First-principles data

r²SCAN+D3(BJ) predicts that GeBiTe2Se (C2) (-0.5% biaxial strain in the (001) plane) has a lowest optical phonon at the zone centre (negative if imaginary) of 25.51 cm⁻¹.

PET-OMat-S (machine-learned potential) predicts that RhPdZnGa (#99) has a bulk modulus of 153 GPa.